First-principles data

| Crystal | Symmetry | Method | Remark | Result |
|---|---|---|---|---|
| Al4C3 | C2/m | LDA | - | 50th-percentile optical transition energy 5.634 eV |
| ZrTeSe4 | P2/m | r2SCAN+D3(BJ) | - | 50th-percentile optical transition energy 2.727 eV |
| SiC2N4 | Pn-3m | PBEsol | - | 50th-percentile optical transition energy 5.958 eV |
| MgTe | Fm-3m | M06-SX | - | 50th-percentile optical transition energy 5.234 eV |
| CsHg2TlTeSe3 | P1 | HSE06 | - | 50th-percentile optical transition energy 4.833 eV |
| Ag₃TeSe₃F | R3m, #160 | PBEsol | - | 50th-percentile optical transition energy 2.718 eV; direction-averaged hole mass mh (harmonic mean) 0.515 m_0 |
| ordered Si₀.₂₅Ge₀.₇₅O₂ | P4̄, #81 | HSE06+BSE | - | 50th-percentile optical transition energy 9.982 eV |
| BaTiP2O8 | P-3 | HSE12s | - | 50th-percentile optical transition energy 12.34 eV |
| Se₄TeO | C2, #5 | HSE06 | - | 50th-percentile optical transition energy 3.502 eV |
| Sc₂GaIn₃P₆ | C222, #21 | HSE06 | - | 50th-percentile optical transition energy 4.718 eV |
| Pb₅SnS₃Se₃ | Cm, #8 | HSE06 | - | 50th-percentile optical transition energy 3.151 eV |
| LiNaCs₂Ge₂F₁₂ | C2, #5 | r2SCAN | - | 50th-percentile optical transition energy 15.09 eV; ΔH_mix relative to CsLiGeF₆ (P312) and CsNaGeF₆ (P312) 2.689 meV/atom |
| AgSrBaSb | F4̄3m, #216 | PBEsol | - | 50th-percentile optical transition energy 0.657 eV |
| Zr₄CaSr₃O₁₂ | Pm, #6 | rSCAN | - | 50th-percentile optical transition energy 8.859 eV |
| GaAl₃Se₂S₂Te₂ | P1, #1 | r2SCAN | - | 50th-percentile optical transition energy 5.892 eV; ΔH_mix relative to Ga₂SeSTe (Cc) and Al₂SeSTe (Cc) 4.323 meV/atom |
| β-cristobalite-type GeO₂ | I4̄2d, #122 | RS-DDH | - | 50th-percentile optical transition energy 14.84 eV |
| In₅Sb₂PS₃ | Pmm2, #25 | HSE06 | - | 50th-percentile optical transition energy 4.829 eV; ΔH_mix relative to In₅Sb₃S₃ (Pmm2) and In₅P₃S₃ (Pmm2) 16.02 meV/atom |
| cubic BN | - | SCAN | - | 50th-percentile optical transition energy 12.98 eV |
| MgSr₂H₆ | P3̄m1, #164 | HSE06 | - | 50th-percentile optical transition energy 7.243 eV |
| CrSc₂O₆ | I4̄2m, #121 | PBEsol | - | 50th-percentile optical transition energy 5.533 eV |
| Al₂MgGeN₄ | Amm2, #38 | PBEsol | - | 50th-percentile optical transition energy 7.491 eV |
| SiSTe | P2₁/c, #14 | rev-vdW-DF2 | - | 50th-percentile optical transition energy 4.769 eV; direction-averaged hole mass mh (harmonic mean) 1.316 m_0 |
| Na₄Cd₄P₂BiSb | Pm, #6 | TASK | doubtful: so small a gap may close between the k-points | 50th-percentile optical transition energy 3.784 eV |
| Ag₂SiSTe₂ | Cmc2₁, #36 | HSE06 | - | 50th-percentile optical transition energy 4.971 eV |